At the vdW-DF-cx level, indium incorporated on the iridium sublattice in Ca5Ir3O12 [P-62m] (sublattice concentration 1/6) (remark: doubtful: it includes the strain energy of another functional's geometry) shows a substitution energy of -0.66 eV.
At the HSE06 level, zinc incorporated on the iron sublattice in Sr3Fe2GaO9 [P-3m1] (sublattice concentration 1/6) (remark: doubtful: it includes the strain energy of another functional's geometry) shows a substitution energy of 2.92 eV.
According to r²SCAN+SOC, Rh substituting for Al in Pt3Al [P4/mbm] (1 in 8) (remark: doubtful: it includes the strain energy of another functional's geometry) has a substitution energy of 3.76 eV.
At the MACE-MPA-0 (machine-learned potential) level, antimony incorporated on the niobium sublattice in Heusler NbCo2Al (sublattice concentration 1/8) shows a substitution energy of 1.35 eV.